Simulation summary

compound & space group & experiment & functional & result \\
\hline
Fe$_{2}$YCaO$_{6}$ & Pmn2$_{1}$, #31 & - & r2SCAN+U & max. atomic-sphere spin moment m$_{s}$ 3.86 μ_B; average spin splitting within 1 eV below the valence band maximum 0.066 eV; avg. spin splitting (CBM to CBM + 1 eV) 0.15 eV \\
VRa$_{2}$S$_{4}$ & P2$_{1}$/m, #11 & - & r2SCAN+rVV10 & max. atomic-sphere spin moment m$_{s}$ 0.85 μ_B \\
CoNaPO$_{4}$ & P2$_{1}$/c, #14 & - & r2SCAN+U & max. atomic-sphere spin moment m$_{s}$ 2.52 μ_B; energy by which the best altermagnetic configuration is favored over the best non-altermagnetic one -1.5 meV per magnetic atom \\
SnNp$_{2}$Cs$_{2}$Se$_{6}$ & C2/m, #12 & - & r2SCAN+rVV10 & max. atomic-sphere spin moment m$_{s}$ 3.10 μ_B \\
RuKCl$_{6}$ & R$\bar{3}$, #148 & - & r2SCAN+rVV10 & max. atomic-sphere spin moment m$_{s}$ 1.73 μ_B \\
Ga$_{5}$Co$_{8}$Fe$_{3}$ & R$\bar{3}$m, #166 & - & DFT (r2SCAN) & max. atomic-sphere spin moment m$_{s}$ 3.00 μ_B \\
Ni$_{3}$CoY$_{2}$ & R$\bar{3}$m, #166 & - & DFT (r2SCAN) & max. atomic-sphere spin moment m$_{s}$ 1.42 μ_B \\
Fe$_{5}$Si$_{3}$ & Pbam, #55 & Fe5Si3 (D8_8 (Mn5Si3 type), P63/mcm): ordered moment 1.55 μB (for Fe, 0 K, 6g site) & DFT (r2SCAN) & max. atomic-sphere spin moment m$_{s}$ 2.48 μ_B; energy by which the best altermagnetic configuration is favored over the best non-altermagnetic one -61 meV per magnetic atom \\
GaCoSc & C2/m, #12 & - & DFT (r2SCAN) & max. atomic-sphere spin moment m$_{s}$ 1.29 μ_B \\
Ru$_{2}$Eu$_{5}$O$_{12}$ & C2/m, #12 & - & DFT (r2SCAN) & max. atomic-sphere spin moment m$_{s}$ 6.00 μ_B \\
CaLa5In4 & P4/mmm & - & DFT (r2SCAN) & max. atomic-sphere spin moment m$_{s}$ 0.34 μ_B \\
ZnFeLa$_{3}$ & C2/m, #12 & - & DFT (r2SCAN) & max. atomic-sphere spin moment m$_{s}$ 2.58 μ_B \\
NH$_{4}$NaNi$_{3}$(P$_{2}$O$_{7}$)$_{2}$·2H$_{2}$O & C2/c, #15 & - & r2SCAN+U & max. atomic-sphere spin moment m$_{s}$ 1.74 μ_B; average spin splitting within 1 eV below the valence band maximum 0.015 eV; avg. spin splitting (CBM to CBM + 1 eV) 0.003 eV; energy by which the best altermagnetic configuration is favored over the best non-altermagnetic one 0.0 meV per magnetic atom \\
TaCoBaO$_{5}$ & C2/c, #15 & - & r2SCAN+U & max. atomic-sphere spin moment m$_{s}$ 2.85 μ_B \\
VSc$_{3}$O & P4/mmm, #123 & - & DFT (r2SCAN) & max. atomic-sphere spin moment m$_{s}$ 2.99 μ_B \\
VSnF$_{4}$ & C2/c, #15 & - & r2SCAN+U & max. atomic-sphere spin moment m$_{s}$ 2.25 μ_B \\
TiWP$_{3}$O$_{12}$ & R3c, #161 & - & r2SCAN+U & max. atomic-sphere spin moment m$_{s}$ 0.46 μ_B; average spin splitting within 1 eV below the valence band maximum 0.000 eV; avg. spin splitting (CBM to CBM + 1 eV) 0.007 eV; energy by which the best altermagnetic configuration is favored over the best non-altermagnetic one 0.2 meV per magnetic atom \\
W$_{2}$GdKO$_{8}$ & C2/c, #15 & - & DFT (r2SCAN) & max. atomic-sphere spin moment m$_{s}$ 6.87 μ_B \\
GaFeRu$_{2}$ & P4/mmm, #123 & - & DFT (r2SCAN) & max. atomic-sphere spin moment m$_{s}$ 3.02 μ_B \\
Au$_{2}$NiF$_{8}$ & P2$_{1}$/c, #14 & - & r2SCAN+U & max. atomic-sphere spin moment m$_{s}$ 1.74 μ_B; average spin splitting within 1 eV below the valence band maximum 0.014 eV; avg. spin splitting (CBM to CBM + 1 eV) 0.013 eV; energy by which the best altermagnetic configuration is favored over the best non-altermagnetic one 0.1 meV per magnetic atom \\
SrCaCuO2Br2 & I4mm & - & r2SCAN+U+rVV10 & max. atomic-sphere spin moment m$_{s}$ 0.59 μ_B \\
Ca2MnAl2Si3O12(OH) & P21/m & - & r2SCAN+U & max. atomic-sphere spin moment m$_{s}$ 3.31 μ_B \\
RhGeO4 & Cmmm & - & DFT (r2SCAN) & max. atomic-sphere spin moment m$_{s}$ 0.41 μ_B \\
PtFeTi$_{2}$ & P4/mmm, #123 & - & DFT (r2SCAN) & max. atomic-sphere spin moment m$_{s}$ 2.05 μ_B \\